Relaxed structures from a DFT study of HfH(NH)F adsorbed on Hf/N-terminated HfN(100)

They can include metastable forms and reference structures, such as a clean host or a free molecule. Learned potentials proposed many of the starting structures, and made any amorphous part.

A slab (FH2Hf41N41), relaxed in rev-vdW-DF2 with the first 40 atoms held:
85
Lattice="10.1277 0 0 0 10.1277 0 0 0 25" pbc="T T F"
N 0.01 0 6
Hf 5.074 0 6
N 3.048 1.013 6
Hf 8.112 1.013 6
Hf 1.023 2.026 6
N 6.087 2.026 6
Hf 4.061 3.038 6
N 9.125 3.038 6
N 2.035 4.051 6
Hf 7.099 4.051 6
Hf 0.01 5.064 6
N 5.074 5.064 6
Hf 3.048 6.077 6
N 8.112 6.077 6
N 1.023 7.089 6
Hf 6.087 7.089 6
N 4.061 8.102 6
Hf 9.125 8.102 6
Hf 2.035 9.115 6
N 7.099 9.115 6
Hf 0.01 0 8.265
N 5.074 0 8.265
Hf 3.048 1.013 8.265
N 8.112 1.013 8.265
N 1.023 2.026 8.265
Hf 6.087 2.026 8.265
N 4.061 3.038 8.265
Hf 9.125 3.038 8.265
Hf 2.035 4.051 8.265
N 7.099 4.051 8.265
N 0.01 5.064 8.265
Hf 5.074 5.064 8.265
N 3.048 6.077 8.265
Hf 8.112 6.077 8.265
Hf 1.023 7.089 8.265
N 6.087 7.089 8.265
Hf 4.061 8.102 8.265
N 9.125 8.102 8.265
N 2.035 9.115 8.265
Hf 7.099 9.115 8.265
Hf 5.085 0.013 10.519
Hf 8.103 1.041 10.524
Hf 1.008 2.04 10.528
Hf 4.091 3.054 10.524
Hf 10.111 5.058 10.523
Hf 3.069 6.064 10.527
Hf 6.091 7.061 10.52
Hf 9.114 8.093 10.519
Hf 2.035 9.116 10.508
N 0.007 0.001 10.551
N 3.047 1.02 10.556
N 6.089 2.031 10.553
N 9.121 3.044 10.572
N 2.038 4.053 10.554
Hf 7.092 4.06 10.622
N 5.074 5.066 10.584
N 8.107 6.07 10.575
N 1.026 7.086 10.562
N 4.062 8.104 10.554
N 7.099 9.115 10.564
Hf 3.029 1.012 12.699
Hf 2.03 4.053 12.695
Hf 1.038 7.097 12.71
Hf 4.061 8.129 12.697
Hf 7.101 9.121 12.706
Hf 0.009 10.117 12.697
N 8.13 1.005 12.8
N 1.044 2.02 12.847
Hf 6.056 1.959 12.793
N 4.041 3.033 12.781
Hf 9.203 3.009 12.821
N 0.03 5.073 12.799
Hf 8.153 6.156 12.806
N 6.078 7.128 12.768
N 2.033 9.119 12.841
N 5.063 10.119 12.846
N 7.085 4.039 12.851
Hf 4.999 5.117 12.928
N 3.03 6.094 12.854
N 9.134 8.125 12.856
H 6.37 2.338 14.736
Hf 7.106 4.16 14.939
F 8.993 3.141 15.018
N 5.345 5.012 15.095
H 4.569 5.346 15.671

A slab (FH2Hf41N41), relaxed in rev-vdW-DF2 with the first 40 atoms held:
85
Lattice="10.1277 0 0 0 10.1277 0 0 0 25" pbc="T T F"
N 0.01 0 6
Hf 5.074 0 6
N 3.048 1.013 6
Hf 8.112 1.013 6
Hf 1.023 2.026 6
N 6.087 2.026 6
Hf 4.061 3.038 6
N 9.125 3.038 6
N 2.035 4.051 6
Hf 7.099 4.051 6
Hf 0.01 5.064 6
N 5.074 5.064 6
Hf 3.048 6.077 6
N 8.112 6.077 6
N 1.023 7.089 6
Hf 6.087 7.089 6
N 4.061 8.102 6
Hf 9.125 8.102 6
Hf 2.035 9.115 6
N 7.099 9.115 6
Hf 0.01 0 8.265
N 5.074 0 8.265
Hf 3.048 1.013 8.265
N 8.112 1.013 8.265
N 1.023 2.026 8.265
Hf 6.087 2.026 8.265
N 4.061 3.038 8.265
Hf 9.125 3.038 8.265
Hf 2.035 4.051 8.265
N 7.099 4.051 8.265
N 0.01 5.064 8.265
Hf 5.074 5.064 8.265
N 3.048 6.077 8.265
Hf 8.112 6.077 8.265
Hf 1.023 7.089 8.265
N 6.087 7.089 8.265
Hf 4.061 8.102 8.265
N 9.125 8.102 8.265
N 2.035 9.115 8.265
Hf 7.099 9.115 8.265
Hf 5.077 0.01 10.516
Hf 8.105 1.045 10.518
Hf 0.994 2.036 10.52
Hf 4.075 3.037 10.511
Hf 10.108 5.053 10.518
Hf 3.053 6.073 10.525
Hf 6.096 7.069 10.524
Hf 9.113 8.09 10.523
Hf 2.033 9.112 10.518
N 0.002 0 10.554
N 3.039 1.017 10.559
N 6.089 2.034 10.599
N 9.133 3.036 10.565
N 2.028 4.05 10.558
Hf 7.116 4.044 10.623
N 5.084 5.054 10.583
N 8.11 6.073 10.558
N 1.017 7.082 10.556
N 4.066 8.102 10.553
N 7.097 9.122 10.568
Hf 3.03 1.002 12.704
Hf 2.033 4.049 12.699
Hf 1.035 7.095 12.701
Hf 4.054 8.107 12.704
Hf 7.09 9.119 12.708
Hf 0.011 10.11 12.696
N 8.11 0.979 12.771
N 1.032 2.011 12.821
Hf 6.029 2.005 12.819
N 4.017 3.027 12.788
N 7.131 4.064 12.848
N 0.026 5.074 12.771
Hf 5.011 5.067 12.769
Hf 8.114 6.123 12.806
N 6.063 7.111 12.808
N 9.122 8.114 12.842
Hf 9.156 3.01 12.947
N 3.032 6.074 12.858
N 2.03 9.114 12.853
N 5.065 10.122 12.856
H 7.874 5.822 14.794
N 8.89 3.102 15.031
Hf 7.139 4.036 15.118
H 9.434 2.731 15.812
F 6.285 4.074 16.852

A slab (FH2Hf41N41), relaxed in rev-vdW-DF2 with the first 40 atoms held:
85
Lattice="10.1277 0 0 0 10.1277 0 0 0 25" pbc="T T F"
N 0.01 0 6
Hf 5.074 0 6
N 3.048 1.013 6
Hf 8.112 1.013 6
Hf 1.023 2.026 6
N 6.087 2.026 6
Hf 4.061 3.038 6
N 9.125 3.038 6
N 2.035 4.051 6
Hf 7.099 4.051 6
Hf 0.01 5.064 6
N 5.074 5.064 6
Hf 3.048 6.077 6
N 8.112 6.077 6
N 1.023 7.089 6
Hf 6.087 7.089 6
N 4.061 8.102 6
Hf 9.125 8.102 6
Hf 2.035 9.115 6
N 7.099 9.115 6
Hf 0.01 0 8.265
N 5.074 0 8.265
Hf 3.048 1.013 8.265
N 8.112 1.013 8.265
N 1.023 2.026 8.265
Hf 6.087 2.026 8.265
N 4.061 3.038 8.265
Hf 9.125 3.038 8.265
Hf 2.035 4.051 8.265
N 7.099 4.051 8.265
N 0.01 5.064 8.265
Hf 5.074 5.064 8.265
N 3.048 6.077 8.265
Hf 8.112 6.077 8.265
Hf 1.023 7.089 8.265
N 6.087 7.089 8.265
Hf 4.061 8.102 8.265
N 9.125 8.102 8.265
N 2.035 9.115 8.265
Hf 7.099 9.115 8.265
Hf 8.092 1.003 10.524
Hf 1.033 2.022 10.516
Hf 4.06 3.024 10.512
Hf 7.095 4.047 10.525
Hf 0.007 5.066 10.518
Hf 3.059 6.106 10.521
Hf 6.075 7.119 10.519
Hf 9.113 8.115 10.523
Hf 2.067 9.122 10.518
N 0.017 0.002 10.568
N 3.058 1.01 10.598
N 6.077 2.015 10.582
N 9.125 3.034 10.553
N 2.04 4.06 10.559
N 5.072 5.072 10.558
N 8.105 6.082 10.556
N 1.022 7.098 10.554
N 4.059 8.095 10.566
N 7.096 9.117 10.558
Hf 5.066 10.111 10.623
Hf 0.014 0.01 12.708
Hf 9.13 3.045 12.704
Hf 2.025 4.069 12.704
Hf 5.072 5.066 12.699
Hf 8.118 6.064 12.701
Hf 1.005 7.089 12.696
N 8.133 1.037 12.807
Hf 3.027 1.07 12.819
Hf 6.091 2.089 12.768
N 4.05 3.082 12.79
N 3.034 6.067 12.821
N 6.096 7.073 12.771
N 9.136 8.105 12.843
N 2.002 9.117 12.771
Hf 7.147 9.113 12.806
N 5.086 10.097 12.848
N 1.017 2.035 12.856
N 7.097 4.067 12.858
N 0.009 5.07 12.852
Hf 4.033 8.07 12.946
H 6.843 9.356 14.791
N 4.126 8.338 15.03
Hf 5.058 10.089 15.118
H 3.757 7.795 15.814
F 5.095 0.812 16.854

A slab (FH2Hf41N41), relaxed in rev-vdW-DF2 with the first 40 atoms held:
85
Lattice="10.1277 0 0 0 10.1277 0 0 0 25" pbc="T T F"
N 0.01 0 6
Hf 5.074 0 6
N 3.048 1.013 6
Hf 8.112 1.013 6
Hf 1.023 2.026 6
N 6.087 2.026 6
Hf 4.061 3.038 6
N 9.125 3.038 6
N 2.035 4.051 6
Hf 7.099 4.051 6
Hf 0.01 5.064 6
N 5.074 5.064 6
Hf 3.048 6.077 6
N 8.112 6.077 6
N 1.023 7.089 6
Hf 6.087 7.089 6
N 4.061 8.102 6
Hf 9.125 8.102 6
Hf 2.035 9.115 6
N 7.099 9.115 6
Hf 0.01 0 8.265
N 5.074 0 8.265
Hf 3.048 1.013 8.265
N 8.112 1.013 8.265
N 1.023 2.026 8.265
Hf 6.087 2.026 8.265
N 4.061 3.038 8.265
Hf 9.125 3.038 8.265
Hf 2.035 4.051 8.265
N 7.099 4.051 8.265
N 0.01 5.064 8.265
Hf 5.074 5.064 8.265
N 3.048 6.077 8.265
Hf 8.112 6.077 8.265
Hf 1.023 7.089 8.265
N 6.087 7.089 8.265
Hf 4.061 8.102 8.265
N 9.125 8.102 8.265
N 2.035 9.115 8.265
Hf 7.099 9.115 8.265
Hf 8.13 1 10.529
Hf 1.021 1.996 10.525
Hf 4.056 3.031 10.522
Hf 7.1 4.05 10.513
Hf 0.018 5.08 10.526
Hf 3.042 6.112 10.52
Hf 6.063 7.101 10.523
Hf 9.156 8.111 10.533
N 0.016 10.119 10.546
Hf 5.05 10.106 10.516
N 3.046 1.006 10.572
N 6.089 2.014 10.556
N 9.129 3.04 10.551
N 2.034 4.052 10.563
N 5.069 5.065 10.558
N 8.104 6.083 10.562
N 1.027 7.092 10.561
N 4.058 8.103 10.587
Hf 2.033 9.098 10.607
N 7.098 9.113 10.561
Hf 6.101 2.03 12.697
Hf 9.121 3.044 12.704
Hf 2.032 4.038 12.706
Hf 5.072 5.043 12.702
Hf 8.098 6.065 12.707
Hf 7.109 9.119 12.704
N 5.095 0.013 12.774
Hf 10.111 0.034 12.825
N 8.095 1.016 12.842
Hf 3.074 1.065 12.756
N 1.024 2.046 12.805
N 7.098 4.048 12.845
N 3.061 6.043 12.761
Hf 0.981 7.008 12.824
N 6.09 7.085 12.834
N 9.094 8.082 12.806
N 4.064 3.041 12.852
N 0.001 5.039 12.86
N 2.03 9.118 12.87
Hf 4.092 8.089 13.011
H 0.242 -0.001 14.763
N 3.792 8.325 15.032
Hf 1.832 8.85 15.133
H 4.362 8.099 15.851
F 1.169 8.524 16.912

A slab (FH2Hf41N41), relaxed in rev-vdW-DF2 with the first 40 atoms held:
85
Lattice="10.1277 0 0 0 10.1277 0 0 0 25" pbc="T T F"
N 0.01 0 6
Hf 5.074 0 6
N 3.048 1.013 6
Hf 8.112 1.013 6
Hf 1.023 2.026 6
N 6.087 2.026 6
Hf 4.061 3.038 6
N 9.125 3.038 6
N 2.035 4.051 6
Hf 7.099 4.051 6
Hf 0.01 5.064 6
N 5.074 5.064 6
Hf 3.048 6.077 6
N 8.112 6.077 6
N 1.023 7.089 6
Hf 6.087 7.089 6
N 4.061 8.102 6
Hf 9.125 8.102 6
Hf 2.035 9.115 6
N 7.099 9.115 6
Hf 0.01 0 8.265
N 5.074 0 8.265
Hf 3.048 1.013 8.265
N 8.112 1.013 8.265
N 1.023 2.026 8.265
Hf 6.087 2.026 8.265
N 4.061 3.038 8.265
Hf 9.125 3.038 8.265
Hf 2.035 4.051 8.265
N 7.099 4.051 8.265
N 0.01 5.064 8.265
Hf 5.074 5.064 8.265
N 3.048 6.077 8.265
Hf 8.112 6.077 8.265
Hf 1.023 7.089 8.265
N 6.087 7.089 8.265
Hf 4.061 8.102 8.265
N 9.125 8.102 8.265
N 2.035 9.115 8.265
Hf 7.099 9.115 8.265
Hf 5.097 0.006 10.531
Hf 0.997 2.019 10.502
Hf 4.078 3.035 10.511
Hf 7.11 4.023 10.527
Hf 10.123 5.05 10.53
N 5.078 5.066 10.548
Hf 3.042 6.086 10.517
Hf 6.089 7.1 10.528
N 4.055 8.111 10.547
Hf 9.118 8.128 10.535
Hf 2.014 9.123 10.53
N 7.097 9.113 10.538
N 0.004 0.01 10.614
N 3.045 1.016 10.563
Hf 8.094 1.005 10.569
N 6.091 2.019 10.576
N 9.123 3.027 10.629
N 2.035 4.046 10.558
N 8.107 6.075 10.565
N 1.01 7.088 10.559
Hf 3.059 1.014 12.702
N 1.115 2.067 12.691
Hf 2.042 4.069 12.695
Hf 5.056 5.09 12.697
Hf 8.108 6.048 12.711
Hf 1.02 7.098 12.708
Hf 4.042 8.096 12.695
N 8.025 0.943 12.759
Hf 6.056 2.104 12.829
N 4.051 3.051 12.845
N 7.094 4.087 12.794
N 6.075 7.069 12.845
N 9.143 8.091 12.815
Hf 7.066 9.049 12.78
N 5.029 10.115 12.801
Hf 0.008 0.062 12.891
Hf 9.145 2.98 12.896
N 0.003 5.054 12.859
N 3.037 6.083 12.85
N 2.019 9.134 12.86
N 9.645 1.414 14.704
H 7.231 9.225 14.771
Hf 7.731 0.954 15.111
H 0.268 1.69 15.345
F 7.174 1.339 16.915
